{"formula": "CdZn2Se3(010) slab", "sg": "Cc, monoclinic", "case": "6.1 Å thick film", "xc": "MACE-MPA-0+D3(BJ) (machine-learned potential)", "γ_surf [J/m^2]": 0.52}